{"formula": "Ir3PdP", "sg": "P4/nmm", "xc": "r2SCAN", "net magnetic moment [μB per atom]": 0.00}
{"formula": "ordered Fe2Te0.5Se2.5", "sg": "P1", "xc": "r2SCAN", "net magnetic moment [μB per atom]": 0.00}
{"formula": "Ir2O3", "sg": "Pbcn", "xc": "r2SCAN", "net magnetic moment [μB per atom]": 0.00}
{"formula": "TbOsB2", "sg": "Pnma", "xc": "PBE", "remark": "4f moments left out", "net magnetic moment [μB per atom]": 0.00}
{"formula": "CaMn2N2", "sg": "I4/mmm", "xc": "r2SCAN", "net magnetic moment [μB per atom]": 0.00}
{"formula": "AuGaTe2", "sg": "Ibam", "xc": "r2SCAN", "net magnetic moment [μB per atom]": 0.00}
{"formula": "NaScF4", "sg": "I41/a", "xc": "r2SCAN", "net magnetic moment [μB per atom]": 0.00}
{"formula": "LiBe(SO4)F", "sg": "Cc", "xc": "HSE06", "net magnetic moment [μB per atom]": 0.00}
{"formula": "ordered Ge0.5Si0.5H3Br", "sg": "P-1", "xc": "r2SCAN+D4", "net magnetic moment [μB per atom]": 0.00}
{"formula": "MnO", "sg": "Pmn2_1", "xc": "PBE+U", "net magnetic moment [μB per atom]": 0.00}
{"formula": "B6Se", "sg": "R-3m", "xc": "r2SCAN+rVV10", "net magnetic moment [μB per atom]": 0.00}
{"formula": "Mn4NiSiP4", "sg": "I-42m", "xc": "r2SCAN", "net magnetic moment [μB per atom]": 0.00}